Computed values

DFT-PBEsol predicts that BiPtTlO6 (space group P312, #149) has a DOS within ~0.2 eV of E_F of 0.189 states/eV per atom.
DFT-r2SCAN predicts that AuRh6Cr (space group P4/mmm, #123) has a DOS within ~0.2 eV of E_F of 1.028 states/eV per atom, an electron spin polarization in an energy window around E_F of 24.83 %, a shear modulus (VRH average) of 122.7 GPa, a VRH-averaged elastic modulus E of 313.5 GPa, a C11 of 351.7 GPa and a C12 of 185.5 GPa.
DFT-HSE06 predicts that Al2Ir2FeMnTa2 (space group P-4m2, #115) has a DOS within ~0.2 eV of E_F of 0.113 states/eV per atom, an electron spin polarization in an energy window around E_F of 95.95 % and a max. atomic spin moment m_s of 1.808 Bohr magnetons.
DFT-PBEsol gives VMnAl2 (space group P4/mmm) (+3% biaxial strain in the (001) plane, other dimensions held) a DOS within ~0.2 eV of E_F of 0.763 states/eV per atom, an electron spin polarization in an energy window around E_F of -1.59 %, a max. atomic spin moment m_s of 2.358 Bohr magnetons, a MCA energy (positive for easy-axis anisotropy) of 0.065 meV atom⁻¹, a MAE per unit volume (positive for easy-axis anisotropy) of 0.738 MJ/m³ and an orbital moment of the most magnetic element of 0.026 Bohr magnetons.
MS0 gives Ga2As2Se3Te3 (space group P2/m) (-0.5% uniaxial strain along [010]) a DOS within ~0.2 eV of E_F of 0.357 states/eV per atom.
DFT-r2SCAN predicts that AuTa4 (space group I4/m, #87) has a DOS within ~0.2 eV of E_F of 0.822 states/eV per atom.
rMS-RPBEl gives ScLaP2 (space group R-3m, #166) (on the lattice of LaYP2) a DOS within ~0.2 eV of E_F of 0.069 states/eV per atom.
DFT-PBEsol gives Ni2AgIn2 (space group P3m1) a DOS within ~0.2 eV of E_F of 0.568 states/eV per atom.
DFT-PBEsol predicts that CuCo7 (space group Fm-3m, #225) has a DOS within ~0.2 eV of E_F of 1.139 states/eV per atom, an electron spin polarization in an energy window around E_F of -73.90 %, a shear modulus (VRH average) of 107.3 GPa, a VRH-averaged elastic modulus E of 279.2 GPa, a C11 of 315.3 GPa and a C12 of 193.1 GPa.
MVS gives Mn4ScLuC4 (space group F222, #22) (+3.6% biaxial strain in the (001) plane) a DOS within ~0.2 eV of E_F of 0.808 states/eV per atom.
DFT-PBEsol gives NbCrN (space group P4/nmm) (+1% uniaxial strain along [110], other dimensions held) a DOS within ~0.2 eV of E_F of 0.391 states/eV per atom, an E_strained − E_unstrained of 2.247 meV atom⁻¹ and a uniaxial tensile stress (negative in compression) of 6.792 GPa.
DFT (LDA) gives Sn3S3Se2Te (space group P3m1, #156) (+0.8% biaxial strain in the (0001) plane) (remark: doubtful: the average over energy may be far from the value at the Fermi level itself, and can even change the other way) a DOS within ~0.2 eV of E_F of 0.154 states/eV per atom.
optB88-vdW gives ZnGaMn4 (space group Cmmm, #65) (on the lattice of Mn4GaAl) a DOS within ~0.2 eV of E_F of 0.931 states/eV per atom.
DFT (LDA) gives AuPtSb2 (space group P-3m1, #164) a DOS within ~0.2 eV of E_F of 0.430 states/eV per atom, a mean Fermi speed of 6.805 10⁵ m/s, a shear modulus (VRH average) of 22.70 GPa, a VRH-averaged elastic modulus E of 63.97 GPa, a C11 of 144.8 GPa and a C12 of 109.0 GPa.
SCAN gives V3B2 (space group P4/mbm, #127) a DOS within ~0.2 eV of E_F of 0.343 states/eV per atom.
MS-PBEl gives MoNb2HfC4 (space group C2/m, #12) a DOS within ~0.2 eV of E_F of 0.410 states/eV per atom.
DFT (LDA) predicts that In4Au3Co (space group P-3m1, #164) has a DOS within ~0.2 eV of E_F of 0.513 states/eV per atom.
DFT-HSE06 predicts that SnNb2S6 (space group C2/m, #12) has a DOS within ~0.2 eV of E_F of 0.318 states/eV per atom.
MVS gives LiSc2Mg2 (space group I4/mmm, #139) (+3% biaxial strain in the (100) plane, other dimensions held) (remark: doubtful: the average over energy may be far from the value at the Fermi level itself, and can even change the other way) a DOS within ~0.2 eV of E_F of 0.757 states/eV per atom.
DFT-HSE06 gives AgAl (space group Pmma, #51) a DOS within ~0.2 eV of E_F of 0.165 states/eV per atom.
HSE06+D3(BJ) gives Sn2NbSe6 (space group C2/m, #12) (at 1 GPa) a DOS within ~0.2 eV of E_F of 0.117 states/eV per atom.
r2SCAN+rVV10 gives ZrMoSnS6 (space group P3m1) a DOS within ~0.2 eV of E_F of 0.209 states/eV per atom.
DFT-HSE06 gives Zn6Sn (space group R-3m) a DOS within ~0.2 eV of E_F of 0.261 states/eV per atom.
DFT-r2SCAN predicts that Cu3Pt3NiSn (space group Amm2) has a DOS within ~0.2 eV of E_F of 0.524 states/eV per atom.